{"compound": "TaTiPtSe6", "space_group": "Cm", "system": "at a pressure of 1 GPa", "method": "TM", "density of states N(E) averaged over approximately EF ± 0.2 eV [states/eV per atom]": 0.522}
{"compound": "ZrB (zirconium monoboride)", "space_group": "Pnma", "method": "LDA", "density of states N(E) averaged over approximately EF ± 0.2 eV [states/eV per atom]": 0.669}
{"compound": "TiTe3 (titanium tritelluride)", "space_group": "P4/mmm", "system": "+2% (110) biaxial strain", "method": "GGA-PBEsol", "mean atomic volume [Å3/atom]": 28.4}
{"compound": "Hg2SnS2Te", "space_group": "I4/mmm", "method": "r²SCAN", "density of states N(E) averaged over approximately EF ± 0.2 eV [states/eV per atom]": 0.247}
{"compound": "C2H9N4O4P", "space_group": "Cc", "system": "at a pressure of 3 GPa", "method": "HSE06+D3", "calculated band gap [eV]": 6.44}
{"compound": "ordered Sr1.5Ca2.5NiS6", "space_group": "R32", "method": "PET-OMAD-S (machine-learned potential)", "mean atomic volume [Å3/atom]": 21.0}
{"compound": "body-centered tetragonal indium metal", "system": "+2% uniaxial strain parallel to [001]", "method": "GGA-PBEsol", "density of states N(E) averaged over approximately EF ± 0.2 eV [states/eV per atom]": 0.414, "average Fermi velocity [10⁵ m/s]": 15.83}
{"compound": "ZnN6", "space_group": "C2", "system": "at a pressure of 2 GPa", "method": "vdW-DF2", "energy at which optical absorption first reaches 10 per micrometre [eV]": 3.772, "optical reflectivity at a wavelength of 589 nm [%]": 14.31, "refractive index at a wavelength of 589 nm": 2.217, "imaginary part of the refractive index at 589 nm": 0.000, "refractive index at a wavelength of 193 nm": 0.800, "imaginary part of the refractive index at 193 nm": 1.806}
{"compound": "CH3SiNO", "space_group": "Pnma", "system": "+1% (001) biaxial strain", "method": "RS-DDH", "calculated band gap [eV]": 9.33}
{"compound": "CuPbF6", "space_group": "P-31c", "method": "SevenNet-0 (machine-learned potential)", "mean atomic volume [Å3/atom]": 14.9}
{"compound": "Ru3Ir4Co", "space_group": "Amm2", "method": "r²SCAN", "mean atomic volume [Å3/atom]": 13.5}
{"compound": "Fe5CoNi6", "space_group": "Immm", "method": "r²SCAN", "density of states N(E) averaged over approximately EF ± 0.4 eV [states/eV per atom]": 0.589, "spin polarisation of the electronic states near the Fermi level [%]": -53.08, "largest atomic spin magnetic moment [μB]": 3.023}
{"compound": "CaNi2Ga", "space_group": "P63/mmc", "method": "PET-OMat-S (machine-learned potential)", "C44 [GPa]": 15.26, "isotropic Poisson ratio (VRH)": 0.294, "vL (polycrystal) [km/s]": 4.415, "transverse acoustic velocity vT in polycrystalline form [km/s]": 2.385, "θD from the mean sound velocity [K]": 302.8}
{"compound": "Ba2Cu2BiAs", "space_group": "P-6m2", "method": "GGA-PBEsol", "mean atomic volume [Å3/atom]": 26.9}
{"compound": "Rh5CuGa4", "space_group": "P4/mmm", "method": "r²SCAN", "density of states N(E) averaged over approximately EF ± 0.2 eV [states/eV per atom]": 0.306}
{"compound": "ordered Mg0.5Zn0.5PbS2", "space_group": "I-4", "method": "HSE06", "mean atomic volume [Å3/atom]": 27.4}